Calculated properties

We ran HSE06+D3 on Cu₉Ga₁₃S₂₄ in No. 81 and found that its mean atomic volume is 19 A^3/atom.